Simulation summary

[r2SCAN] amorphous In-Ga-Zn-O (In:Ga:Zn = 3:2:1), In atom (bonded to 4 O at 2.04 to 2.13 Å), no defects, quench #5 (remark: such values missed their lab check, which had only other elements; a learned potential made the glass): QCC C_Q for In-115 = 262 MHz, EFG asymmetry parameter η = 0.41
[r²SCAN+rVV10] initially bare Rh(100), after adsorbing 0.9 Cl per nm², 1.15 nm² cell (remark: from a provisional projection; its electronic state is in doubt): initial mean ICOHP of intact Rh–Rh backbonds, surface Rh later bonded to 1 added Cl = -1.33 eV, mean ICOHP per intact Rh–Rh back bond in the modified surface, surface Rh carrying 1 added Cl = -1.23 eV
[r2SCAN] amorphous indium-zinc oxide (5:1 In:Zn), 11 non-hydroxyl O atoms (those within 4 Å of the defect) at interstitial H (charge +1; as a hydroxyl; nearest metals In at 2.7 Å, Zn at 2.7 Å, In at 2.8 Å, In at 2.9 Å and In at 3.2 Å) (remark: not checked against measurements; a learned potential made the glass; includes a lasting rearrangement of the glass; without the cell's charged background, about 0.2 eV higher per unit of positive charge): mean initial-state ΔEB(O 1s) relative to the same atoms with no defect = -0.07 eV
[HSE06 on r²SCAN geometries] amorphous gallium-zinc oxide (2:1 Ga:Zn), O atom (bonded to 2 Ga and 1 Zn; 3.66 Å from the defect) at an O vacancy holding one H (charge +1; as H on metal; the missing O was bonded to 3 Ga; nearest metals Ga at 1.6 Å, Ga at 2.7 Å, Ga at 3.2 Å, Ga at 3.4 Å and Zn at 3.4 Å) (remark: such values missed their lab check; a learned potential made the glass; the sign means little, as η is near 1): ¹⁷O quadrupolar coupling constant C_Q = 4.80 MHz